Task: estimate the harmonic transition-state theory on r²SCAN+rVV10//rev-vdW-DF2 result for the reaction H2O* + F* → HF* + OH* on Rh(111) precovered with 11.9 F per nm² (1.01 nm² cell) (remark: the same calculation in rev-vdW-DF2 missed its lab check on clean surfaces' barriers; the barrier may be too low, as DFT didn't follow the whole path; the slab's lower magnetic state isn't used).
Answer: log10 of the forward rate coefficient in s⁻¹ per surface site at 200 °C, for unit coverages of the reactants 3.6, log10 of the forward rate coefficient in s⁻¹ per surface site at 300 °C, for unit coverages of the reactants 5.2 and log10 of the forward rate coefficient in s⁻¹ per surface site at 400 °C, for unit coverages of the reactants 6.4

Task: estimate the harmonic transition-state theory on RPBE//rev-vdW-DF2 result for the reaction Ru(CH2CHCH2)2(cod)* → Ru(CH2CHCH2)2* + cod* on Ru(0001) precovered with 7.5 O per nm² (1.59 nm² cell, cod: 1,5-cyclooctadiene) (remark: may be too fast, as any rise to the separated fragments isn't counted; the reactant is unbound in this method, so this means little).
Answer: decadic logarithm of the forward rate coefficient in s⁻¹ at 200 °C -6.8, decadic logarithm of the forward rate coefficient in s⁻¹ at 300 °C -3.3 and decadic logarithm of the forward rate coefficient in s⁻¹ at 400 °C -0.8

Task: estimate the harmonic transition-state theory on rev-vdW-DF2 result for the reaction Al(CH3CH(CH2)CH3)(N(CH3)2)* → Al(N(CH3)2)* + CH3CH(CH2)CH3* on Al-terminated D023-ZrAl3(110) (remark: this method missed its lab check on barriers).
Answer: decadic logarithm of the forward rate coefficient in s⁻¹ at 200 °C 4.1, decadic logarithm of the forward rate coefficient in s⁻¹ at 300 °C 5.6, decadic logarithm of the forward rate coefficient in s⁻¹ at 400 °C 6.7 and log10 of the reverse rate constant in s⁻¹ at 300 °C, per site at unit coverages 10.6

Q: What does harmonic transition-state theory on r²SCAN+rVV10//rev-vdW-DF2 give for the reaction MoO(Cp)* → MoO* + (Cp)* on Mo(321) (remark: the same calculation in rev-vdW-DF2 missed its lab check on barriers; an adsorbate's ring lies on the surface, and has nearly left its metal)?
A: The decadic logarithm of the forward rate coefficient in s⁻¹ at 200 °C is 8.2, the decadic logarithm of the forward rate coefficient in s⁻¹ at 300 °C is 9.0 and the decadic logarithm of the forward rate coefficient in s⁻¹ at 400 °C is 9.6.

Q: What does harmonic transition-state theory on optB88-vdW//rev-vdW-DF2 give for the reaction Hf(N(CH3)2)3Cp(NH)* → Hf(N(CH3)2)3(Cp)* + NH* on Hf/N-terminated HfN(100) (remark: the same calculation in rev-vdW-DF2 missed its lab check on barriers; a much lower path may exist)?
A: The decadic logarithm of the forward rate coefficient in s⁻¹ at 200 °C is -21.0, the decadic logarithm of the forward rate coefficient in s⁻¹ at 300 °C is -15.0, the decadic logarithm of the forward rate coefficient in s⁻¹ at 400 °C is -10.8 and the log10 of the reverse rate constant in s⁻¹ at 300 °C, per site at unit coverages is 1.8.

Q: What does harmonic transition-state theory on RPBE//rev-vdW-DF2 give for the reaction Al(CH3CH(CH2)CH3)3* → Al(CH3CH(CH2)CH3)2* + CH3CH(CH2)CH3* on Al-terminated RuAl(100) precovered with 6.2 CO per nm² (periodic surface cell of 1.61 square nanometres) (remark: the layer rearranges into a higher form than its reference, and a lower one may exist; an adsorbed state may be short-lived; the barrier may be far too high, as the path may not begin at the reactant's lowest pose; only an estimate, as no saddle converged; may be too fast, as any rise to the separated fragments isn't counted; the reactant is unbound in this method, so this means little)?
A: The decadic logarithm of the forward rate coefficient in s⁻¹ at 200 °C is -2.2, the decadic logarithm of the forward rate coefficient in s⁻¹ at 300 °C is 0.5 and the decadic logarithm of the forward rate coefficient in s⁻¹ at 400 °C is 2.4.

Q: What does harmonic transition-state theory on r²SCAN+rVV10//rev-vdW-DF2 give for Al(CH$_3$)$_2$Cl(ads) → Al(CH$_3$)$_2$(ads) + Cl(ads) on Al-terminated NiAl(100) (remark: the same calculation in rev-vdW-DF2 missed its lab check on barriers; it probably has a faster way to split)?
A: The decadic logarithm of the forward rate coefficient in s⁻¹ at 200 °C is 10.8, the decadic logarithm of the forward rate coefficient in s⁻¹ at 300 °C is 11.2, the decadic logarithm of the forward rate coefficient in s⁻¹ at 400 °C is 11.4, the log10 of the reverse rate constant in s⁻¹ at 300 °C, per site at unit coverages is 8.8 and the log10 of the reaction probability per gas-surface collision at 300 °C is 0.0.

Q: What does harmonic transition-state theory on optB88-vdW//rev-vdW-DF2 give for the reaction Ir(CH2CHCHCH2)(Cp)* → Ir(CH2CHCCH2)(Cp)* + H* on Ir(211) precovered with 1.6 (Cp) per nm² (periodic surface cell of 1.82 square nanometres) (remark: the same calculation in rev-vdW-DF2 missed its lab check on clean surfaces' barriers; may be too fast, as any rise to the separated fragments isn't counted)?
A: The decadic logarithm of the forward rate coefficient in s⁻¹ at 200 °C is 3.8, the decadic logarithm of the forward rate coefficient in s⁻¹ at 300 °C is 5.4, the decadic logarithm of the forward rate coefficient in s⁻¹ at 400 °C is 6.5 and the log10 of the reactive uptake coefficient at 300 °C, excluding site blocking by the layer is 0.0.